Formula; Case; Functional; Remark; Ns↑ − Ns↓ in the atom's PAW sphere [electrons]; p-electron spin moment of the atom within its PAW sphere [electrons]; Atomic d spin population ρd within the PAW radius [electrons]
a-InGaZnO4 at a low density of 5.24 g/cm³; "Zn atom (neighbours O at 1.84, 1.90 and 1.97 Å; nearest metal Ga at 3.14 Å; 2.07 Å from the defect) at an O vacancy (charge +1; the missing O was bonded to 2 Ga and 1 Zn; nearest metals Ga at 1.8 Å, Zn at 2.1 Å, Ga at 2.7 Å, Zn at 3.1 Å and Zn at 3.6 Å)"; LAK on r²SCAN geometries; "a learned potential made the glass; this form is never the stable one in HSE06"; 0.000; 0.010; 0.015